DFT results

formula	space group	case	method	remark	energy of formation [eV]
Nb2Fe	I4/mmm	neutral Nb vacancy, 27-atom cell, Nb-rich	r²SCAN	doubtful	3.46